Computed values

Calculations on CaPtSn (Pnma) with r²SCAN yield a mean energy of a set of vacancies of 1.51 eV.
With r²SCAN, we obtain for Co₃Ga₂Mn₃ (Pmmm) a mean energy of a set of vacancies of 1.28 eV.
Calculations on Y2Ni2Ga (Immm) with r²SCAN yield a mean energy of a set of vacancies of 1.56 eV.
With r²SCAN, we obtain for Al₆FeGa₂ (I4/mmm) a mean energy of a set of vacancies of 0.26 eV.
With r²SCAN, we obtain for V4Pd5 (Immm) a mean energy of a set of vacancies of 1.54 eV.
With r²SCAN, we obtain for La6AlSi2 (Immm) a mean energy of a set of vacancies of 1.27 eV.
Calculations on CaCu₂Mg₄ (P4₂/mnm) with r²SCAN yield a mean energy of a set of vacancies of 1.16 eV.
With r²SCAN+rVV10, we obtain for Sb₃Sc₃Zr₂ (P6₃/mcm) a mean energy of a set of vacancies of 1.99 eV.
Calculations on GeZr₃ (P4₂/n) with r²SCAN yield a mean energy of a set of vacancies of 2.45 eV.
With r²SCAN, we obtain for FeMn₇ (Fm-3m) a mean energy of a set of vacancies of 1.53 eV.
Calculations on ordered W₀.₈₇₅Mo₀.₁₂₅ (R-3m) with r²SCAN yield a mean energy of a set of vacancies of 3.47 eV.
With GGA-PBEsol, we obtain for LaNi₂Si₂ (I4/mmm) a mean energy of a set of vacancies of 1.89 eV.
With r²SCAN, we obtain for GaNi₆Si (P4/mmm) a mean energy of a set of vacancies of 1.58 eV.
With r²SCAN, we obtain for Cu₄Si₄Y₃ (Immm) a mean energy of a set of vacancies of 1.95 eV.
Calculations on AcSn₅ (P6/mmm) with r²SCAN yield a mean energy of a set of vacancies of 0.26 eV.
With r²SCAN, we obtain for Ag₅Al₄ (P-1) a mean energy of a set of vacancies of 0.34 eV.
With r²SCAN, we obtain for Dy5Au2Sb (I4/mcm) a mean energy of a set of vacancies of 1.50 eV.
With r²SCAN+rVV10, we obtain for MnP-type RhSb a mean energy of a set of vacancies of 1.22 eV.
With r²SCAN, we obtain for BaMg2In2 (I4/mmm) a mean energy of a set of vacancies of 1.36 eV.
With r²SCAN, we obtain for La4CoSn8 (Pmm2) a mean energy of a set of vacancies of 1.25 eV.
Calculations on ThTl₃ (Pm-3m) with r²SCAN yield a mean energy of a set of vacancies of 0.98 eV.
With r²SCAN+rVV10, we obtain for CuSb₃Sn₂ (P-3m1) a mean energy of a set of vacancies of 0.59 eV.
Calculations on Bi₃LaLi (Pbcm) with r²SCAN+rVV10 yield a mean energy of a set of vacancies of 0.89 eV.
Calculations on CuGeSc₂ (P2₁/m) with r²SCAN yield a mean energy of a set of vacancies of 1.53 eV.
With r²SCAN, we obtain for Ni₃Sc₄Si (Pmm2) a mean energy of a set of vacancies of 1.12 eV.
With r²SCAN, we obtain for Mo₂Sc₃Si₃ (P6₃/mcm) a mean energy of a set of vacancies of 2.66 eV.
With r²SCAN, we obtain for FeIr₇ (Fm-3m) a mean energy of a set of vacancies of 1.75 eV.
With LDA, we obtain for PdPt₂Ta (Pmmn) a mean energy of a set of vacancies of 2.05 eV.
With r²SCAN, we obtain for Cu₃Pd₂ (R-3m) a mean energy of a set of vacancies of 1.21 eV.
Calculations on PuAg2 (P6/mmm) with r²SCAN yield a mean energy of a set of vacancies of 1.28 eV.
With GGA-PBEsol, we obtain for Al₃Co₅ (Cmmm) a mean energy of a set of vacancies of 1.14 eV.
Calculations on SrPtSi (P213) with r²SCAN yield a mean energy of a set of vacancies of 2.32 eV.